DFT results

Task: estimate the r2SCAN+rVV10 result for TiV3Te8 (titanium vanadium telluride) (R-3m, #166).
Answer: V spin moment magnitude (with SOC) 1.60 Bohr magnetons and net spin moment with SOC 4.27 μB per formula unit

Q: What does DFT (r2SCAN) give for EuHf2N3 (europium hafnium nitride) (P-3m1, #164)?
A: The Eu spin moment magnitude (with SOC) is 6.54 Bohr magnetons and the net spin moment with SOC is 6.85 μB per formula unit.

Task: estimate the DFT (r2SCAN) result for MnAgAu2 (I-4m2).
Answer: Mn spin moment magnitude (with SOC) 4.33 Bohr magnetons

Task: estimate the DFT (r2SCAN) result for the Cr-Mn-Pt compound CrMnPt6 (P4/mmm, #123).
Answer: Cr spin moment magnitude (with SOC) 3.10 Bohr magnetons and Mn spin moment magnitude (with SOC) 4.09 Bohr magnetons

Q: What does DFT (r2SCAN) give for LiYbS2 (lithium ytterbium sulfide) (R-3m, #166)?
A: The Yb spin moment magnitude (with SOC) is 0.68 Bohr magnetons.

Q: What does r2SCAN+rVV10 give for Tl4AgPu3S8 (thallium silver plutonium sulfide) (R-3m, #166)?
A: The Pu spin moment magnitude (with SOC) is 4.13 Bohr magnetons and the net spin moment with SOC is 12.55 μB per formula unit.

Task: estimate the r2SCAN+U result for Br4 F1 Pu2 (R-3m, #166).
Answer: Pu spin moment magnitude (with SOC) 4.54 Bohr magnetons and net spin moment with SOC 10.73 μB per formula unit

Task: estimate the DFT (r2SCAN) result for the Zr-Ni-Au-Al compound ZrNiAuAl (P63mc, #186).
Answer: Ni spin moment magnitude (with SOC) 0.16 Bohr magnetons and net spin moment with SOC 0.25 μB per formula unit